indium phosphide (InP) (F-43m, No. 216), In-site Mg in the core of the 90° In-core Shockley partial, Burgers vector 1/6⟨112⟩, line along ⟨110⟩, glide plane (111), core structure: glide set, with the double-period reconstruction, one defect per 16.7 Å of line by r²SCAN -> distance from Mg to its nearest atom (at the core, charge +1) 2.45 Å, Löwdin charge of Mg (at the core, charge +1) 1.42 e, distance of its best site from the core's centre (charge +1) 3.9 Å, excess Voronoi volume of its best site in the clean core (charge +1) 7.6 %